Within r2SCAN meta-GGA, the (101̄) surface plane of ZnMg₃O₄ (Cm, #8) is found to have a γ_surf of 1.41 J/m^2.

Within r2SCAN meta-GGA, the (101) surface plane of Zn₂Pd₂Sr (I4/mmm, #139) is found to have a γ_surf of 1.01 J/m^2.

Within r2SCAN meta-GGA, the (11-23) surface of Hf2ZrCo9 (R-3m) is found to have a γ_surf of 2.48 J/m^2.

The (113) surface plane of Zn₆Rh (C2/c, #15) was studied in r²SCAN+rVV10, where its γ_surf equals 1.29 J/m^2.